Simulation summary

We ran r2SCAN on tetragonal Ag₄Au₅ [I4/mmm, #139] and found that its absorptive part of the interband relative permittivity at 0.5 eV is 65, its absorptive part of the interband relative permittivity at 0.75 eV is 20, its absorptive part of the interband relative permittivity at 1 eV is 7.9, its absorptive part of the interband relative permittivity at 1.25 eV is 4.1, its absorptive part of the interband relative permittivity at 1.5 eV is 2.4 and its absorptive part of the interband relative permittivity at 2 eV is 1.6.
When tetragonal BaFeC [P4/nmm, #129] is calculated with r2SCAN+rVV10, the reflectivity at 450 nm is 32 %, the reflectivity at 550 nm is 46 %, the reflectivity at 633 nm is 48 % and the reflectivity at 650 nm is 47 %.